ordered Hg₀.₅Cd₀.₅S₀.₇₅Te₀.₂₅ [Cm, #8], fixed Hg₂Zn₂S₃Te cell by r²SCAN (remark: doubtful: the cells may differ in a second way, such as a distortion that only some of them made, so their differences needn't come from the stated change) => strong-absorption onset (α = 10 μm⁻¹) 2.351 eV, reflectance R at λ = 589 nm 24.85 %, index of refraction n for 589 nm light 2.928, extinction coefficient k at 589 nm 0.394, index of refraction n for 193 nm light 2.114, extinction coefficient k at 193 nm 1.844
Li2AgF3 [P-3m1], at 1.5 GPa by LDA => strong-absorption onset (α = 10 μm⁻¹) 3.671 eV, reflectance R at λ = 589 nm 9.717 %, index of refraction n for 589 nm light 1.906, extinction coefficient k at 589 nm 0.001, index of refraction n for 193 nm light 1.347, extinction coefficient k at 193 nm 0.545
Cu₂MnGeS₄ [I4̄2m, #121], under biaxial strain of +1% in the (001) plane by r²SCAN => strong-absorption onset (α = 10 μm⁻¹) 1.956 eV, reflectance R at λ = 589 nm 28.99 %, index of refraction n for 589 nm light 3.205, extinction coefficient k at 589 nm 0.609, index of refraction n for 193 nm light 2.197, extinction coefficient k at 193 nm 1.554
K₂CdGeSe₄ [I4̄, #82] by TPSSh => strong-absorption onset (α = 10 μm⁻¹) 3.139 eV, reflectance R at λ = 589 nm 17.42 %, index of refraction n for 589 nm light 2.433, extinction coefficient k at 589 nm 0.000, index of refraction n for 193 nm light 2.045, extinction coefficient k at 193 nm 1.631
Pb₄O₂TeSe [Amm2, #38] by GGA-PBEsol => strong-absorption onset (α = 10 μm⁻¹) 1.234 eV, reflectance R at λ = 589 nm 45.25 %, index of refraction n for 589 nm light 4.085, extinction coefficient k at 589 nm 1.997, index of refraction n for 193 nm light 1.074, extinction coefficient k at 193 nm 1.736
Hg8S6TeSe [Pm] by TASK => strong-absorption onset (α = 10 μm⁻¹) 2.061 eV, reflectance R at λ = 589 nm 23.93 %, index of refraction n for 589 nm light 2.818, extinction coefficient k at 589 nm 0.492, index of refraction n for 193 nm light 1.808, extinction coefficient k at 193 nm 0.418
SrPbGeSe₄ [Ama2, #40], applied [100]–[010] shear of +1.2% by GGA-PBEsol => strong-absorption onset (α = 10 μm⁻¹) 1.925 eV, reflectance R at λ = 589 nm 38.06 %, index of refraction n for 589 nm light 4.083, extinction coefficient k at 589 nm 0.729, index of refraction n for 193 nm light 1.577, extinction coefficient k at 193 nm 2.086
BaSc₂Te₄O₁₂ [P1̄, #2], ε_[100] = -2.4%, uniaxial by r²SCAN => strong-absorption onset (α = 10 μm⁻¹) 4.242 eV, reflectance R at λ = 589 nm 11.76 %, index of refraction n for 589 nm light 2.044, extinction coefficient k at 589 nm 0.000, index of refraction n for 193 nm light 2.267, extinction coefficient k at 193 nm 1.246